First-principles data

r2SCAN gives Pb3CdS2Se2 [R-3m] a volume of 26.2 Å³ per atom.
HSE06 gives Ag$_{2}$FeS$_{4}$Sn [Fmm2] a net magnetic moment of 0.00 μB per atom.
r2SCAN predicts that PtB3 [P-6m2] has a density of states within about 0.2 eV of the Fermi level of 0.287 states/eV per atom, a mean Fermi velocity of 6.182 10⁵ m/s, a Drude plasma energy (mean over directions) of 6.370 eV, a Drude plasma energy (in the basal plane) of 4.967 eV, a Drude plasma energy (along c) of 8.509 eV and a resistivity times mean free path, ρλ (mean over directions) of 9.096 10⁻¹⁶ Ω m².
PBEsol gives PbTiO3 [R3m] (remark: doubtful: two programs disagree under PBEsol; without LO-TO splitting) a highest zone-center phonon frequency of 566 cm⁻¹. As measured, PbTiO3 (tetragonal, P4mm) has a highest zone-centre phonon of 794 cm⁻¹ (single crystal, A1(LO3) mode, Raman).
PBEsol predicts that BaCdO$_{6}$Pt$_{2}$ [Amm2] has a volume of 12.4 Å³ per atom.
r2SCAN gives Hf$_{2}$LaZn [P4/mmm] a volume of 22.6 Å³ per atom.
r2SCAN predicts that Al$_{2}$As$_{5}$Ga$_{2}$In [Cm] has a formation energy of -0.50 eV per atom.
HSE06 gives LaInOTe2 [Aem2] a calculated band gap of 1.11 eV.